Calculated properties

Compound, Symmetry, Method, Result
Na₄P₄O₈N₄H₄·2H₂O, C2/c, an optimally tuned hybrid (PBE-based), calculated optimally tuned hybrid-functional separation between the lowest direct gap and the fundamental gap 0.00 eV; tuned fraction of short-range exact exchange 33.1 %; spread of the Wannier function used for tuning 1.39 Å²
Zn2NF, Pna21, "an optimally tuned hybrid (PBE-based, with a spin-orbit correction)", calculated optimally tuned hybrid-functional separation between the lowest direct gap and the fundamental gap 0.09 eV
Rb₂SiS₃, C2/m, "an optimally tuned hybrid (PBE-based, with a spin-orbit correction)", calculated optimally tuned hybrid-functional separation between the lowest direct gap and the fundamental gap 0.09 eV
NaVO₃·H₂O, Pna2₁, an optimally tuned hybrid (PBE-based), calculated optimally tuned hybrid-functional separation between the lowest direct gap and the fundamental gap 0.15 eV; tuned fraction of short-range exact exchange 21.2 %; spread of the Wannier function used for tuning 1.11 Å²
LiReO₂F₄, P4̄2₁m, "an optimally tuned hybrid (PBE-based, with a spin-orbit correction)", calculated optimally tuned hybrid-functional separation between the lowest direct gap and the fundamental gap 0.01 eV
ordered Mg₀.₅Zn₀.₅O, P4/mmm, "an optimally tuned hybrid (PBE-based, with a spin-orbit correction)", calculated optimally tuned hybrid-functional separation between the lowest direct gap and the fundamental gap 1.19 eV
YGaGeO₅, Pbam, "an optimally tuned hybrid (PBE-based, with a spin-orbit correction)", calculated optimally tuned hybrid-functional separation between the lowest direct gap and the fundamental gap 0.01 eV
K₂ZnO₂, Ibam, "an optimally tuned hybrid (PBE-based, with a spin-orbit correction)", calculated optimally tuned hybrid-functional separation between the lowest direct gap and the fundamental gap 0.00 eV
BiPO₄ (bismuth(III) phosphate), I4₁/a, "an optimally tuned hybrid (PBE-based, with a spin-orbit correction)", calculated optimally tuned hybrid-functional separation between the lowest direct gap and the fundamental gap 0.02 eV
MgPdF6, R-3, "an optimally tuned hybrid (PBE-based, with a spin-orbit correction)", calculated optimally tuned hybrid-functional separation between the lowest direct gap and the fundamental gap 0.00 eV
CuAlSnSe₄, I4̄, "an optimally tuned hybrid (PBE-based, with a spin-orbit correction)", calculated optimally tuned hybrid-functional separation between the lowest direct gap and the fundamental gap 0.00 eV
Y₂CF₂, P3̄m1, "an optimally tuned hybrid (PBE-based, with a spin-orbit correction)", calculated optimally tuned hybrid-functional separation between the lowest direct gap and the fundamental gap 0.17 eV
YSF (yttrium sulfide fluoride), P6₃mc, "an optimally tuned hybrid (PBE-based, with a spin-orbit correction)", calculated optimally tuned hybrid-functional separation between the lowest direct gap and the fundamental gap 0.85 eV